1. reaction Si$_{2}$H$_{6}$* + F* → SiH$_{3}$SiH$_{2}$* + HF* on Si-terminated tetragonal MoSi$_{2}$(112): rev-vdW-DF2 (remark: this method missed its lab check; a lower path, on which other bonds change too, may exist) transition-state energy relative to the separately adsorbed reactants 1.86 eV
2. tetragonal (P42/nmc) HfO2 with Gd on 12.5% of the cation sites, Ge on 6.25% of the cation sites and compensating vacancies on 3.12% of the O sites, stress-free, one quasi-random Hf26Gd4Ge2O62 cell: DFT-LDA (remark: not checked against measurements; the tetragonal cell is distorted, and is tetragonal only on average) one third of the trace of the optical dielectric tensor 5.04
3. a-In-Zn-O (In:Zn = 1:1) containing an O_i defect, at a site where it rests at charge 0 as a peroxide ion, with O bonded to Zn at 1.98 Å, Zn at 2.10 Å, In at 2.62 Å, and O bonded to Zn at 2.03 Å, In at 2.11 Å: HSE (remark: a learned potential made the glass; not checked against measurements, and a related check on crystals missed; a single hole may be bound too weakly; one site in one model) defect correlation energy U_eff -1.11 eV
4. OH-terminated amorphous SiO$_{2}$ (4.1 OH nm⁻²), etch step (*O)Si(OH)3 + H2O(g) → *OH + Si(OH)4(g) (H2O breaking the last Si-O back bond; once the site has reacted with 2 H2O), reaction site: Si, initial bonds to O: 1.61, 1.61, 1.63 and 1.65 Å, bond broken: 1.63 Å, cell area: 1.45 nm²: HSE06-D3(BJ)//r²SCAN+rVV10 (remark: not checked against measurements; a better way to the gas may need less; one patch of a glass that a learned potential made; one site of one small amorphous model; the surface is metastable, as it has a lower form) desorption energy E$_{des}$ of the volatile product 1.42 eV
5. Cu substituting for Al at the metastable form of the coincidence interface of Al-terminated θ-CuAl2(001) with N-terminated WC-type TaN(0001), preferred site, one antisite defect in every 1.08 nm², 3:15 surface cells coincident, 15° twist, TaN lattice strained by 0.1% and -3.7%: r²SCAN (remark: an idealized interface, with no sites tried inside the TaN; the clean interface may be only metastable; a lower structure may exist) r$_{min}$(Cu-Al), measured from the antisite atom 2.51 Å, nearest-neighbor Cu-Cu separation around the Cu antisite 2.58 Å, q$_{Bader}$(Cu antisite) -1.62 e, volume of the Voronoi polyhedron around the Cu antisite atom 13.6 Å3
6. amorphous In-Ga-Zn oxide (In:Ga:Zn = 5:1:3), Zn atom (bonded to 4 O; 2.56 Å from the defect) at interstitial H (charge -1; as a hydroxyl; nearest metals Zn at 2.6 Å, In at 2.6 Å, Zn at 3.0 Å, In at 3.0 Å and In at 3.2 Å): LAK on r²SCAN geometries (remark: such values missed their lab check; a learned potential made the glass; it may ionize in a larger cell; metals trap two of the electrons, and in HSE06 such forms are almost never as stable as charge +1; includes a lasting rearrangement of the glass) ⁶⁷Zn C_Q -13.5 MHz
7. gas-phase reaction WCp2H2 + NH3 → WCp2H(NH2) + H2: r²SCAN-D4//PBE0-D3(BJ) (remark: not checked against measurements; the barrier from the reactants' complex may be much higher) H$_{TS}$ − ΣH(separated reactants) at 298 K, one step 229.7 kJ mol⁻¹
8. NiAs-type RhBi, crystal structure from r2SCAN: GGA-PBEsol (remark: the lattice has imaginary phonons at 295 K in one or more functionals) specific Sharvin conductance, (0001) plane 0.781 ×10¹⁵ S/m², specific Sharvin conductance, (10-10) plane 0.875 ×10¹⁵ S/m², specific Sharvin conductance, (11-20) plane 0.866 ×10¹⁵ S/m², specific Sharvin conductance, (10-11) plane 0.826 ×10¹⁵ S/m²
9. hydroxylated monoclinic ZrO2(-111), with 4.5 bridging OH per nm², reaction Hf(NO3)4 → Hf(NO3)3* + NO3*, 1.33 nm² cell: rev-vdW-DF2//r²SCAN+rVV10 (remark: r2SCAN+rVV10 missed its lab check on barriers; a higher saddle may lie on the way; includes a rearrangement of the surface; the adsorbed molecule has a nearly broken bond) transition-state energy relative to the adsorbed state 0.76 eV
10. Si-N bond breaking in silicon oxynitride (modeled by the cluster Si(OSiH$_{3}$)(NH$_{2}$)$_{2}$-NHSiH$_{3}$) by H2O with assistance from H$_{3}$PO$_{4}$ in aqueous solution, 3 extra explicit H2O, [etchant] = 1 M, associative pathway: r²SCAN-D4/SMD//B3LYP-D4 (remark: this method missed its lab check; the change with temperature is unreliable; probably overstates the barrier, as another protonated group would leave first; ωB97M-V's Si-N barriers are far below those from measured etch rates) log₁₀(k$_{TST}$/s⁻¹) per bond (80 °C, [etchant] = 1 M) 0.3, log₁₀(k$_{TST}$/s⁻¹) per bond (160 °C, [etchant] = 1 M) 2.8
11. thiophene adsorbed on Si(100)-(2×1), with one OH and one H on each dimer, and every OH on the same side of the row, molecular adsorbate, areal density 0.85 nm⁻²: r²SCAN+rVV10 (remark: not checked against measurements) energy of adsorption, negative when adsorption is favorable -0.45 eV
12. gas-phase dissociation Ta(iPr)F4 → TaF4 + iPr: B2GP-PLYP-D3(BJ)//ωB97X-D3(BJ) (remark: not checked against measurements) bond dissociation energy at 0 K 2.78 eV
13. a-InGaZnO$_{4}$ at a low density of 4.75 g/cm³, 10 O atoms (those within 4 Å of the defect) at an O vacancy holding one H (charge -1; as H on metal; the missing O was bonded to 3 In; nearest metals In at 2.0 Å, In at 2.6 Å, In at 2.9 Å, Zn at 3.1 Å and In at 3.6 Å): r²SCAN (remark: not checked against measurements; a learned potential made the glass; metals trap two of the electrons, and in HSE06 such forms are almost never as stable as charge +1; without the cell's charged background, about 0.2 eV higher per unit of positive charge) average O 1s XPS binding-energy shift (initial-state approximation, referenced to the same atoms without the defect) 0.17 eV
14. Ge(100)-(2×1) with two H atoms per dimer, one at each end, surface Ge atom (bonded to 3 Ge, and to Hf of the adsorbate; 0.2 Å above the adsorbate-free surface's top heavy atom) beside the adsorbed product of the step Ge-H* + Hf(NEtMe)4 → Ge-Hf(NEtMe)3* + HNEtMe, coverage 0.78 × 10¹⁴ cm⁻²: r²SCAN ΔSCF on r²SCAN+rVV10 geometries (remark: its lab check passed, but had no case like this; a 3p hole stands in for the 3d one; the product may have lower forms) Ge 3d5/2 binding energy (referenced to the vacuum level of the adsorbate-free surface, calibrated to one measured line) 33.28 eV, Ge 3d5/2 relative binding energy (substrate line set to zero) -0.38 eV, initial-state contribution to the Ge 3d5/2 core-level shift relative to the substrate peak -0.44 eV, ΔBE_final(Ge 3d5/2) vs. substrate peak 0.06 eV
15. gas-phase dissociation MoCpCl⁺ → MoCp⁺ + Cl: ωB97M-V//ωB97X-D3(BJ) (remark: not checked against measurements) dissociation energy D_0 4.42 eV
16. H-covered Si$_{0.5}$Ge$_{0.5}$(100) surface (2×1, 1 H on each dimer atom), etch step (*Si)2SiF2 + HF(g) → (*Si)SiF3 + *SiH (HF breaking the Si-Si back bond; once the site has reacted with 1 HF), Si site, nearest neighbors before the step: F 1.60 Å, F 1.61 Å, Si 2.34 Å, Si 2.35 Å, bond broken: 2.35 Å, cell area: 1.22 nm²: HSE06-D3(BJ)//r²SCAN+rVV10 with a ωB97M-V cluster correction (remark: r2SCAN+rVV10 missed its lab check on barriers; a lower path may exist; one random arrangement of the alloy) ΔE‡ relative to the adsorbed reactants 1.80 eV, transition-state energy relative to the separated reactants 1.53 eV, E$_{a}$ (reverse) 2.84 eV
17. bulk SnO$_{2}$ (P42/mnm) in which Br substitutes for 3.12 mol% of the O (dopant density 1.7×10²¹ cm⁻³), periodic array of neutral dopants, at the undoped r2SCAN lattice, site symmetry m, no spin-orbit coupling: r²SCAN (remark: the same calculation in HSE06 missed its lab check; another form is close in energy, and other methods may prefer it) computed band gap change of the undoped host at the same electron concentration in a jellium background -0.012 eV, optical bandgap increase of the undoped host with as many excess electrons in a homogeneous neutralizing background 1.813 eV, electron effective mass from the plasma frequency (undoped host in jellium, same n) 0.453 m_e, Drude plasma frequency of the pristine host with the same electron concentration and a uniform compensating background 2.29 eV
18. gaseous InCl3(NMe3)⁺, doublet, in loosely held pieces, cation of: trichloro(trimethylamine)indium: ωB97X-D3(BJ) ZPE correction 3.366 eV
19. supported Mo_4 cluster on bare TiN(100), energetically preferred 3D or upright adsorption geometry: r²SCAN+rVV10 shortest Mo-Mo distance in the cluster 2.36 Å, shortest distance to a surface N atom 2.00 Å, q$_{B}$(cluster) 0.20 e, cluster-projected net spin moment, Hirshfeld scheme 1.3 μ_B, cluster–support adhesion energy, E$_{adh}$ (gas-phase cluster fixed in the adsorbed geometry as reference, positive for binding) 6.52 eV
20. gas-phase reaction Sn(NHtBu)4 → Sn(NHtBu)3 + NHtBu: a collision-limit estimate on ωB97M-V//PBE0-D3(BJ) (remark: not checked against measurements) upper-bound log10 k(p→∞) at 200 °C, with k in s⁻¹ -9.9, upper-bound log10 k(p→∞) at 300 °C, with k in s⁻¹ -4.5, upper-bound log10 k(p→∞) at 400 °C, with k in s⁻¹ -0.7
21. two-atom system of uncharged Pd and Pt in free space, lowest-lying state found, classical elastic scattering, repulsive part of the interaction, vs. relative kinetic energy: scalar-relativistic LDA (remark: not checked against measurements) diffusion cross-section Q⁽¹⁾ at E = 100 eV 5.18 Å², diffusion cross-section Q⁽¹⁾ at E = 300 eV 3.45 Å², diffusion cross-section Q⁽¹⁾ at E = 1000 eV 2.04 Å², diffusion cross-section Q⁽¹⁾ at E = 3000 eV 1.16 Å²
22. amorphous InGaO_x (In/Ga = 1/1), Ga atom (bonded to 5 O at 1.89 to 2.09 Å), quenched, defect-free, sample ID 3: HSE06 on r²SCAN geometries (remark: such values missed their lab check; a learned potential made the glass) nuclear quadrupole coupling constant C_Q of ⁷¹Ga -13.5 MHz
23. amorphous HfO2 with 6.7 OH per nm², reaction [C6H6N]* + HfCp2Me2 → Me* + [C6H6N]Hf(C5H5)2Me (HfCp2Me2 = bis(cyclopentadienyl)dimethylhafnium) at a full inhibitor layer of aniline (bound by aniline + OH* → C6H6N* + H2O; 4.2 per nm²), 1.19 nm² cell: r²SCAN+rVV10 (remark: not checked against measurements; one patch of a glass that a learned potential made) transition-state energy relative to the separated reactants 1.71 eV, transition-state energy relative to the adsorbed state 2.38 eV, reaction energy before product desorption, relative to the separated reactants -0.54 eV, energy of the separated products relative to the separated reactants 0.42 eV
24. amorphous In-Ga-Zn oxide (In:Ga:Zn = 4:2:3), In atom (neighbours O at 2.07, 2.09, 2.16 and 2.39 Å; H at 1.82 Å; nearest metal Zn at 3.03 Å; 1.82 Å from the defect) at interstitial H (charge -1; as H on metal; nearest metals In at 1.8 Å, Ga at 2.3 Å, Ga at 2.7 Å, Zn at 2.8 Å and Zn at 3.0 Å): HSE06 ΔSCF on r²SCAN geometries (remark: not checked against measurements; a learned potential made the glass; usually not the lowest form at this charge; without the cell's charged background, about 0.2 eV higher per unit of positive charge) XPS chemical shift ΔE$_{b}$ of the In 3d level relative to its mean in the defect-free film -0.23 eV
25. Al(N(CH3)2)2(CH3) adsorbed on Al-terminated γ-TiAl(110): optB88-vdW//rev-vdW-DF2 (remark: the same calculation in rev-vdW-DF2 missed its lab check) E$_{ad}$ (negative = bound) -2.69 eV, formation energy (reference phases: Al(s), CH$_{4}$(g), NH$_{3}$(g), H$_{2}$(g)) 0.93 eV
26. amorphous In-Ga-Zn oxide (In:Ga:Zn = 3:2:1), In atom (bonded to 4 O; 2.67 Å from the defect) at interstitial H (charge -1; as H on metal; nearest metals Ga at 1.6 Å, In at 2.5 Å, In at 2.7 Å, Ga at 3.2 Å and Ga at 3.3 Å): r²SCAN (remark: such values missed their lab check, which had only other elements; a learned potential made the glass; usually not the lowest form at this charge; includes a lasting rearrangement of the glass; the sign means little, as η is near 1) quadrupole coupling constant C_Q of ¹¹⁵In 208 MHz, quadrupolar asymmetry parameter η$_{Q}$ 0.95
27. the reaction AlH3Cl* + TaCl4* → TaHCl4* + AlH2Cl* on Al-terminated Al3Ta(110): r²SCAN+rVV10//rev-vdW-DF2 (remark: the same calculation in rev-vdW-DF2 missed its lab check; the program warned about an electronic state; a lower path, on which other bonds change too, may exist) transition-state energy relative to the separately adsorbed reactants 1.04 eV
28. gas-phase reaction SBr → S + Br: CCSD(T)//PBE0-D3(BJ) (remark: not checked against measurements) BDE_298 229.8 kJ mol⁻¹
29. In-Ga-Zn oxide (amorphous, 2:1:2 metal atomic ratio), O atom (bonded to 1 Ga and 2 Zn; 3.28 Å from the defect) at interstitial H (charge -1; as a hydroxyl; nearest metals Ga at 2.5 Å, Ga at 2.6 Å, Zn at 2.7 Å, Zn at 2.7 Å and Zn at 3.0 Å): HSE06 on r²SCAN geometries (remark: such values missed their lab check; a learned potential made the glass; it may ionize in a larger cell; metals trap two of the electrons, and in HSE06 such forms are almost never as stable as charge +1; includes a lasting rearrangement of the glass) electric quadrupole coupling constant C_Q of the O-17 nucleus 4.69 MHz
30. carbon (space group Fd-3m), substitutional gallium, spin magnetic moments of 2 and 1 μB in charge states +1 and 0, respectively: DD-r²SCAN (remark: such values missed their lab check) vertical optical emission energy, conduction band to defect, charge +1 before capture 5.14 eV, vertical optical ionization energy, electron to the conduction band, initial charge state 0 5.57 eV, optical ionization energy (vertical) for hole detrapping from charge +1 0.45 eV
31. aqueous cleavage of the Zn-O bond of Zn(OH)(H2O)2-OZn(OH)(H2O)2 (a cluster model of an oxide of In, Ga, Zn or Sn, such as IGZO or ITO) by HF2⁻ with NH4⁺, 3 additional explicit water molecules, 1 M preassociated etchant, incoming ligand binds to the metal first: PBE0-D3(BJ)/SMD//B3LYP-D4 (remark: this method missed its lab check; the metal has fewer neighbors than in many solids, so may react far more easily than its film; the metal may hold too few waters; ωB97M-V's barriers on metals are below measured ones; forms with a further bridge, which can be much lower, were left out) overall free-energy barrier ΔG‡ (25 °C, largest climb from the reactants or any earlier minimum, even an off-pathway one) 38.6 kJ mol⁻¹, log10 of the Eyring rate constant per bond (s⁻¹) at 25 °C and 1 M preassociated etchant 6.0
32. the gas-phase insertion Zn(CH3)2 + SiF2 → Zn(SiF2CH3)(CH3): transition-state theory with Eckart tunneling on PBE0-D3(BJ)//ωB97X-D3(BJ) (remark: the same calculation in ωB97M-V missed its lab check on rates; may be far slower at low pressure) log₁₀[k$_{∞}$(100 °C)/(cm³ molec⁻¹ s⁻¹)] -12.6, log₁₀[k$_{∞}$(200 °C)/(cm³ molec⁻¹ s⁻¹)] -12.9, log₁₀[k$_{∞}$(300 °C)/(cm³ molec⁻¹ s⁻¹)] -13.1, log₁₀[k$_{∞}$(400 °C)/(cm³ molec⁻¹ s⁻¹)] -13.1